{"formula": "β-Si3N4(0001) with 6.0 F and 6.0 NH per nm²", "case": "band of the Si-F stretch of F bonded to Si (mixed with the antisymmetric Si-N stretch of NH bonded to two Si; motion of the slab's own bonds; 9 modes per cell), 1.5 nm² cell", "xc": "r²SCAN+rVV10", "mean bond length ⟨r⟩ of the stretching bonds [Å]": 1.596, "bond-projected interatomic force constant in Cartesian coordinates [eV/Å²]": 28.2}
{"formula": "GaAs(110) passivated with one OH group on every outermost Ga and one H atom on every outermost As", "case": "band of the Ga-O stretch of OH bonded to Ga (4 modes per cell) at the reacting site after the step O-H* + MoO2Cl2 → O-MoO2Cl* + HCl, computational cell 1.4 nm² in area", "xc": "r²SCAN+rVV10", "remark": "the product may have lower forms", "mean bond length ⟨r⟩ of the stretching bonds [Å]": 1.817, "bond-projected interatomic force constant in Cartesian coordinates [eV/Å²]": 17.5}
{"formula": "clean Al(111) surface", "case": "band of the symmetric N-C stretch of CH3 bonded to N (one mode per cell) at the reacting site after the step SiMe3* → SiMe2* + Me* (earlier: SiMe3(NMe2) dissociates at its bond to NMe2), computational cell 1.1 nm² in area", "xc": "PBEsol", "remark": "the product may have lower forms", "mean bond length ⟨r⟩ of the stretching bonds [Å]": 1.470}
{"formula": "(101) surface of α-cristobalite SiO2 with 4.9 Q³ silanols/nm²", "case": "band of the antisymmetric N-C stretch of CH2 bonded to C and N (mixed with the rock of CH3 bonded to C; rock of CH2 bonded to C and N; one mode per cell) at the reacting site after the step O-SiMe3* + SiH2(NEt2)2 → O-SiH2(NEt2)* + SiMe3(NEt2) (earlier: SiMe3(NMe2) binds at O-H and loses NMe2 as HNMe2), computational cell 1.6 nm² in area", "xc": "r²SCAN+rVV10", "remark": "the product may have lower forms", "mean bond length ⟨r⟩ of the stretching bonds [Å]": 1.479, "bond-projected interatomic force constant in Cartesian coordinates [eV/Å²]": 16.7, "proportion of the band due to the named motion [%]": 38}
{"formula": "(3 OH + H2O)/GaN(0001) with one adsorbate atop every surface Ga", "case": "band of the Ga-O stretch of OH bonded to Ga (mixed with the torsion of OH bonded to Ga; 10 modes per cell), computational cell 1.0 nm² in area", "xc": "rev-vdW-DF2", "remark": "the slab has an unscreened polarization field", "mean bond length ⟨r⟩ of the stretching bonds [Å]": 1.865}
{"formula": "otherwise H-covered Si(111)", "case": "band of the Si-H stretch of SiH bonded to three Si (one mode per cell) at the reacting site after the step Si2H6(g) → Si2H5* + H* (at two neighbouring top atoms (bare Si and bare Si)), 1.2 nm² cell", "xc": "r²SCAN+rVV10", "remark": "the product may have lower forms", "mean bond length ⟨r⟩ of the stretching bonds [Å]": 1.496, "bond-projected interatomic force constant in Cartesian coordinates [eV/Å²]": 15.8}
{"formula": "hydroxylated monoclinic HfO2(-111), with 2.3 terminal OH and 2.3 bridging OH per nm²", "case": "band of the Hf-O stretch of O bonded to two Hf and Ru (the lower in wavenumber of 2 such; one mode per cell) at the reacting site after the step O-H* + RuCp2 → O-Ru(C5H5)* + CpH, 1.3 nm² cell", "xc": "r²SCAN+rVV10", "remark": "the product may have lower forms", "mean bond length ⟨r⟩ of the stretching bonds [Å]": 2.047, "bond-projected interatomic force constant in Cartesian coordinates [eV/Å²]": 9.3}
{"formula": "bare Mo(110)", "case": "band of the antisymmetric Mo-C stretch of CH2 bonded to three Mo (one mode per cell) at the reacting site after the step Me* → CH2* + H* (earlier: Me is adsorbed alone), 1.1 nm² cell", "xc": "r²SCAN+rVV10", "remark": "the product may have lower forms", "mean bond length ⟨r⟩ of the stretching bonds [Å]": 2.184, "bond-projected interatomic force constant in Cartesian coordinates [eV/Å²]": 5.9}
{"formula": "hydroxylated α-Al2O3(0001) surface with 15.3 bridging OH groups per nm²", "case": "band of the symmetric Si-Cl stretch of Cl bonded to Si (mixed with the motion of the slab's own bonds; one mode per cell) at the reacting site after the step O-H* + SiCl4 → O-SiCl3* + HCl, computational cell 1.4 nm² in area", "xc": "PBEsol", "remark": "the product may have lower forms", "mean bond length ⟨r⟩ of the stretching bonds [Å]": 2.069}
{"formula": "Ir(111)-(2×2)-O (fcc hollow, 1/4 ML)", "case": "band of the antisymmetric C-H stretch of CH2 bonded to C and Ir (one mode per cell) at the reacting site after the step Ru(EtCp)2 → C14H17Ru* + H* (Ru(EtCp)2 dissociates at a C-H bond of an ethyl's CH3), computational cell 1.0 nm² in area", "xc": "rev-vdW-DF2", "remark": "the product may have lower forms", "mean bond length ⟨r⟩ of the stretching bonds [Å]": 1.104}
{"formula": "clean Ru(0001) surface", "case": "band of the symmetric Ru-C stretch of CH3 bonded to three Ru (one mode per cell) at the reacting site after the step AlMe2(OiPr) → AlMe(OiPr)* + Me*, computational cell 1.0 nm² in area", "xc": "r²SCAN+rVV10", "remark": "the product may have lower forms", "mean bond length ⟨r⟩ of the stretching bonds [Å]": 2.287, "bond-projected interatomic force constant in Cartesian coordinates [eV/Å²]": 2.1}
{"formula": "a-Si2N2O surface (1.7 NH2 nm⁻², 3.4 OH nm⁻², 3.4 NH nm⁻²)", "case": "band of the O-H stretch of weakly hydrogen-bonded OH bonded to Si (one mode per cell), computational cell 1.2 nm² in area", "xc": "PBEsol", "remark": "one small patch, and a learned potential made the glass", "mean bond length ⟨r⟩ of the stretching bonds [Å]": 0.985}
{"formula": "bare Cu(100)", "case": "band of the Mo-Cl stretch of Cl bonded to Mo (one mode per cell) at the reacting site after the step MoO2Cl2 → MoO2Cl* + Cl*, 1.0 nm² cell", "xc": "r²SCAN+rVV10", "remark": "the product may have lower forms", "mean bond length ⟨r⟩ of the stretching bonds [Å]": 2.258, "bond-projected interatomic force constant in Cartesian coordinates [eV/Å²]": 14.5}
{"formula": "fully passivated Ge(100)-2×1 with one SH on each dimer atom along one side of the row and one H on each along the other", "case": "band of the S-H stretch of SH bonded to Ge (one mode per cell), computational cell 1.3 nm² in area", "xc": "PBEsol", "mean bond length ⟨r⟩ of the stretching bonds [Å]": 1.358}
{"formula": "fully OH-covered Si-face 4H-SiC(0001) surface (one OH on each surface Si)", "case": "band of the Si-O stretch of OH bonded to Si (mixed with the bend of OH bonded to Si; motion of the slab's own bonds; 9 modes per cell) at the reacting site after the step O-H* + HfCl4 → O-HfCl3* + HCl, computational cell 1.0 nm² in area", "xc": "r²SCAN+rVV10", "remark": "an idealized termination; the product may have lower forms", "mean bond length ⟨r⟩ of the stretching bonds [Å]": 1.645, "bond-projected interatomic force constant in Cartesian coordinates [eV/Å²]": 24.6, "proportion of the band due to the named motion [%]": 70}